| Compound | Space group | System | Method | Calculated band gap [eV] |
|---|---|---|---|---|
| BaAu₂GaGe | No. 119 | -0.75% biaxial strain in the (110) plane | HSE | 0.00 |
| YPd₅Te | No. 123 | - | HISS | 0.00 |